MnNi5 (space group P-62m) / PBEsol+DMFT / theoretical band gap: 0.00 eV
Zn2SnSe4 (space group P-42m, #111) / HSE / theoretical band gap: 1.48 eV
Cs4KAu5 (space group P4/mmm), (110) surface, 8.8 Å film / HSE / theoretical band gap: 1.06 eV
Mg6Pt2Ag (space group P-3m1, #164), (10-10) surface plane, 11.9 Å film / HSE / theoretical band gap: 0.00 eV
Ca4PtAu, (001) film, about 11 Å thick (on the ordered crystal's own axes), with Eu for the outermost Ca / r²SCAN / theoretical band gap: 0.00 eV
Pb3SnO6 (space group R-3, #148), (11-20) surface plane, 8.9 Å film / LDA (remark: doubtful: the cells may differ in a second way, such as a distortion that only some of them made, so their differences needn't come from the stated change) / theoretical band gap: 0.95 eV
Pd6Ge2Sb (space group P-62m, #189) / r2SCAN+SOC / theoretical band gap: 0.00 eV
Tl3InSc4O8 (space group Pm) / AM05 / theoretical band gap: 1.88 eV